vacuum-separated Hf$_{0.5}$Zr$_{0.5}$O$_2$ (010) slab containing 5 cation planes and constructed from the non-centrosymmetric orthorhombic structure (space group Pca2_1), polar axis c, Hf and Zr in alternate planes, bare
functional: r2SCAN+rVV10
remark: this method missed its lab check
change from the bulk in the spacing between cation layers 1 and 2 (counted from the face with the higher vacuum level): -0.3 %
change from the bulk in the spacing between cation layers 2 and 3 (counted from the face with the higher vacuum level): -1.6 %
change from the bulk in the spacing between cation layers 3 and 4 (counted from the face with the higher vacuum level): 0.4 %
change from the bulk in the spacing between cation layers 4 and 5 (counted from the face with the higher vacuum level): -3.5 %

substrate-free ZrO$_2$ film 5 cation layers thick, cut parallel to the (111) plane of the monoclinic P21/c crystal, with 3 H2O taken up on each face per 49 Å² cell
functional: r2SCAN+rVV10
remark: not checked against measurements
change from the bulk in the spacing between cation layers 1 and 2 (counted from the surface, mean of both faces): 0.4 %
change from the bulk in the spacing between cation layers 2 and 3 (counted from the surface, mean of both faces): 0.3 %

a free-standing (-111) film of 3 cation layers cut from monoclinic (P21/c) HfO2, with 4 H2O taken up on each face per 44 Å² cell
functional: r2SCAN+rVV10
remark: not checked against measurements; some molecules are loosely bound and turn easily; sensitive to the arrangement of H
change from the bulk in the spacing between cation layers 1 and 2 (counted from the face with the higher vacuum level): -0.2 %
change from the bulk in the spacing between cation layers 2 and 3 (counted from the face with the higher vacuum level): -0.1 %